NH adsorbed on Co/Si-terminated CoSi2(110) by rev-vdW-DF2 -> d_min(N–Si), adsorbate N to surface Si 1.75 Å, internal N-H bond length of the adsorbate 1.02 Å